At the PBEsol level, the band of the Si-O stretch of OH bonded to Hf and Si (one mode per cell) at the reacting site before the step O-H* + (O)2HfCl2* → (O)3HfCl* + HCl (earlier: HfCl4 binds at O-H and loses Cl as HCl, then the grafted group loses Cl as HCl to another O-H) on OH-terminated amorphous SiO2 (4.1 OH nm⁻²) (cell area 1.5 nm²) (remark: one small patch, and a learned potential made the glass) shows a mean bond distance of the stretching bonds of 1.689 Å.